{"compound": "aluminum telluride (Al2Te3)", "space_group": "I41md, tetragonal", "system": "neutral V_Te (2-fold site), 40-atom cell, Te-rich", "method": "DFT (PBEsol)", "ΔEf [eV]": 2.19}
{"compound": "lithium aluminate (LiAlO2)", "space_group": "I41/amd, tetragonal", "system": "(110) facet, 5.5 Å film", "method": "LAK", "calculated band gap [eV]": 4.47}
{"compound": "Au2 Ba1 In1 Zn1(100) slab", "space_group": "I-4m2, tetragonal", "system": "9.0 Å film", "method": "vdW-DF-cx", "electronic density of states near the Fermi level (within about 0.2 eV) [states/eV per atom]": 0.446}
{"compound": "RbTlIn2Cl4", "space_group": "P2/m", "method": "DFT-LDA", "remark": "doubtful: it includes the strain energy of another functional's geometry", "E_f [eV per atom]": -1.18}
{"compound": "Pt1 S2 Se2 Ta1", "system": "Cl_Se (next to 2 Pt and 1 Ta) in a sheet, 25% Cl", "method": "hybrid DFT (HSE06)", "electronic density of states near the Fermi level (within about 0.4 eV) [states/eV per atom]": 0.249}
{"compound": "Al1 B1 In1 P3(010) slab", "space_group": "Imm2, orthorhombic", "system": "3.7 Å film", "method": "DFT-LDA", "E_vac − E_VBM [eV]": 4.87}
{"compound": "Nb2 O6 V1", "space_group": "P42/mnm, tetragonal", "system": "In_V, 1 in 4", "method": "DFT (r2SCAN)", "remark": "not the ground state", "electronic density of states near the Fermi level (within about 0.4 eV) [states/eV per atom]": 0.298, "DOS spin polarization near EF [%]": 32.16, "total magnetic moment per cell [Bohr magnetons]": 9.811, "highest spin moment of any atom [Bohr magnetons]": 2.080}
{"compound": "B4 Ir4 Rh1 Y2", "space_group": "Fmmm, orthorhombic", "system": "neutral Rh_Ir (site 1 of 2), 33-atom cell, from the pure elements", "method": "hybrid DFT (HSE06)", "remark": "doubtful: it includes the strain energy of another functional's geometry", "ΔEf [eV]": -0.13}
{"compound": "Ga1 Mg1 Ni1 Sr1", "space_group": "R3m, rhombohedral", "system": "neutral Ga_Ni, 32-atom cell, from the pure elements", "method": "MS0", "remark": "doubtful: it includes the strain energy of another functional's geometry", "ΔEf [eV]": -0.29}
{"compound": "americium oxybromide (AmOBr)", "system": "atomically thin sheet", "method": "DFT (r2SCAN)", "remark": "doubtful", "E_vac − EF [eV]": 5.30}
{"compound": "Ag5 Au6 Cu1(001) slab", "space_group": "Immm, orthorhombic", "system": "6.1 Å film", "method": "DFT (r2SCAN)", "average nearest-neighbor distance [Å]": 2.811, "distance between the top and bottom atomic planes of the slab [Å]": 4.146, "shortest interatomic distance [Å]": 2.763}
{"compound": "Zr6Ni2Si5Ge", "space_group": "P1", "system": "far pair", "method": "hybrid DFT (HSE06)", "remark": "doubtful: it includes the strain energy of another functional's geometry", "pair binding energy (negative = bound) [eV]": 0.002}